r2SCANh gives Tb2HgO4 in C2/m a high-frequency dielectric constant of 4.21, a wavenumber of the lowest optical phonon at the Γ point of 57 1/cm and a maximum phonon frequency ω$_{max}$ at Γ (with NAC) of 734 1/cm.
r2SCAN predicts that orthorhombic MgZn$_{2}$S$_{3}$ in Cmc2$_{1}$ has a high-frequency dielectric constant of 4.77, a wavenumber of the lowest optical phonon at the Γ point of 75 1/cm, a maximum phonon frequency ω$_{max}$ at Γ (with NAC) of 395 1/cm and an average frequency ω$_{avg}$ of the polar lattice vibrations of 289 1/cm.
HSE06, on the structure from r2SCAN+U predicts that Li4Co3Sn3Nb2O16 in Cm has a high-frequency dielectric constant of 3.92.
r2SCAN gives orthorhombic BaZnGeSe$_{4}$ in Ama2 a high-frequency dielectric constant of 5.50, a wavenumber of the lowest optical phonon at the Γ point of 33 1/cm, a maximum phonon frequency ω$_{max}$ at Γ (with NAC) of 303 1/cm and a max. principal static dielectric constant ε$_{s}$ of 10.7.
r2SCANh predicts that monoclinic Ag$_{2}$ZnSiO$_{4}$ in Pc has a high-frequency dielectric constant of 3.72, a wavenumber of the lowest optical phonon at the Γ point of 43 1/cm and a maximum phonon frequency ω$_{max}$ at Γ (with NAC) of 972 1/cm.
r2SCANh gives orthorhombic ordered InAs$_{0.25}$P$_{0.75}$ in Amm2 a high-frequency dielectric constant of 9.62, a wavenumber of the lowest optical phonon at the Γ point of 50 1/cm and a maximum phonon frequency ω$_{max}$ at Γ (with NAC) of 339 1/cm.
r2SCAN predicts that orthorhombic Y$_{3}$GaO$_{6}$ in Cmc2$_{1}$ has a high-frequency dielectric constant of 3.84, a wavenumber of the lowest optical phonon at the Γ point of 93 1/cm, a maximum phonon frequency ω$_{max}$ at Γ (with NAC) of 693 1/cm and an average frequency ω$_{avg}$ of the polar lattice vibrations of 257 1/cm.
r2SCAN gives orthorhombic ZnBe$_{2}$S$_{3}$ in Fdd2 a high-frequency dielectric constant of 5.14, a wavenumber of the lowest optical phonon at the Γ point of 88 1/cm, a maximum phonon frequency ω$_{max}$ at Γ (with NAC) of 620 1/cm and an average frequency ω$_{avg}$ of the polar lattice vibrations of 306 1/cm.
r2SCAN gives rhombohedral InSbTe$_{3}$ in R3m a high-frequency dielectric constant of 16.38.
HSEsol predicts that orthorhombic CdZn$_{2}$Te$_{3}$ in Imm2 has a high-frequency dielectric constant of 7.40, a wavenumber of the lowest optical phonon at the Γ point of 45 1/cm and a maximum phonon frequency ω$_{max}$ at Γ (with NAC) of 203 1/cm.
r2SCAN predicts that monoclinic SiTeS in P2$_{1}$/c has a high-frequency dielectric constant of 5.71.
HSE06, on the structure from r2SCAN predicts that double perovskite Sr$_{2}$YOsO$_{6}$ has a high-frequency dielectric constant of 4.46.